DFT results

Q: What does r²SCAN+rVV10 give for AgTiIO6 in P312?
A: The magnetic moment is 0.0 Bohr magnetons per atom.

Task: estimate the DFT-r2SCAN result for BaSrY$_{2}$S$_{5}$ in P2$_{1}$/m, #11.
Answer: magnetic moment 0.0 Bohr magnetons per atom

Task: estimate the DFT-r2SCAN result for CaCu$_{3}$Ge$_{4}$O$_{12}$ in Im$\bar{3}$, #204.
Answer: magnetic moment 0.1 Bohr magnetons per atom

Q: What does r²SCAN+rVV10 give for VNi$_{3}$P$_{3}$ in P2$_{1}$/m, #11?
A: The magnetic moment is 0.0 Bohr magnetons per atom.

Task: estimate the DFT-r2SCAN result for BiO2 in C2/c.
Answer: magnetic moment 0.0 Bohr magnetons per atom

Task: estimate the r²SCAN+rVV10 result for VOI in Pmmn, #59.
Answer: magnetic moment 0.0 Bohr magnetons per atom

Q: What does DFT-r2SCAN give for CoGaAl in P4mm?
A: The magnetic moment is 0.0 Bohr magnetons per atom.

Task: estimate the r²SCAN+U result for LiMn2MoO4 in I4/mmm.
Answer: magnetic moment 0.0 Bohr magnetons per atom